| formula | system | method | average outward displacement of the defect's nearest neighbors [Å] | maximum host-atom displacement [Å] |
|---|---|---|---|---|
| α-Ge$_{3}$N$_{4}$ | neutral N monovacancy (site 4 of 4), 28-atom simulation cell | GGA-PBE | -0.086 | 0.087 |
| cubic double perovskite Ba$_{2}$CaOsO$_{6}$ | neutral Ca on the Ba site, 30-atom simulation cell | DFT-LDA | -0.034 | 0.596 |